Formula; Symmetry; Case; Theory; Remark; Result
CaFHO; Pmn2₁, No. 31; (1 0 0) slab, 10.6 Å film; GGA-PBEsol; -; ionization potential 5.80 eV
Cu₃Nb₄; Cmmm, No. 65; Pt_Cu center, 1 in 12; rVV10; doubtful: it includes the strain energy of another functional's geometry; substitution energy -1.25 eV
Au₂ScSi; Cmcm, No. 63; -; BEEF-vdW; doubtful: it includes the strain energy of another functional's geometry; energy of formation -0.46 eV per atom
CFe₂Ge₂LaY; Cm, No. 8; Hᵢ× center, 28-atom cell; r2SCAN meta-GGA; -; density of states within about 0.4 eV of the Fermi level 0.518 states/eV per atom
ordered Ba₀.₅Ca₀.₅F; R-3m, No. 166; (11-20) slab, 10.9 Å film; HSE06 hybrid DFT; -; work function 2.15 eV
Cu14ZnGe; Amm2; neutral Cu vacancy (site 4 of 7), 48-atom cell, from the pure elements; SG4; doubtful: it includes the strain energy of another functional's geometry; defect formation energy 1.23 eV
CsF₆FeGa; P312, No. 149; -; GGA-PBEsol; -; volume 17.8 Å³ per atom
Pb2SeTe; Pmn21; (100) surface, 4.5 Å film; r2SCAN meta-GGA; -; ionization potential 4.93 eV
F₆NbRb₂; P-3m1, No. 164; O_F center, 1 in 18; r2SCAN meta-GGA; doubtful: the cells may differ in a second way, such as a distortion that only some of them made, so their differences needn't come from the stated change; substitution energy -1.00 eV
C₂GaGeSc₄; P-6m2, No. 187; (11-20) slab, 6.5 Å film; GGA-PBEsol; doubtful; density of states within about 0.2 eV of the Fermi level 0.500 states/eV per atom
MnSb₂Sr; P4/nmm, No. 129; (1 0 1) slab, 8.1 Å film; HSEsol; not the ground state; "density of states within about 0.2 eV of the Fermi level 0.288 states/eV per atom; spin polarisation near the Fermi level 3.58 %; largest spin moment on one atom 3.760 μB"
CaCuGaLa; F-43m, No. 216; -; r2SCAN meta-GGA; -; energy of formation -0.35 eV per atom
Cd3ZnSTe3; R3m; neutral Cd-on-Zn antisite, 32-atom cell; PBE0; -; "calculated widest gap near the Fermi level 1.783 eV; calculated gap between filled and empty levels 1.783 eV"
BaHgKSb; F-43m, No. 216; -; r2SCAN meta-GGA; -; hole mass (harmonic mean over directions) 0.417 m_e
rhombohedral potassium niobate; -; Mn_Nb center, 1 in 7; HSE06 hybrid DFT; doubtful: it includes the strain energy of another functional's geometry; substitution energy 7.95 eV
Ba4Au3Al; Pmm2; neutral Al-on-Au antisite (site 2 of 3), 32-atom cell, from the pure elements; optPBE-vdW; doubtful: it includes the strain energy of another functional's geometry; defect formation energy 1.38 eV